Simulation summary

formula	functional	dTS(Zn-F), breaking bond [Å]	ν‡ (magnitude of the imaginary frequency, fixed slab) [cm⁻¹]	net Bader charge of the adsorbate at the transition state [e]	ZPE difference between transition state and initial state [eV]
Zn–F bond cleavage in adsorbed ZnF on Rh(111), leaving Zn* and F*	rev-vdW-DF2	3.64	71	-0.25	-0.01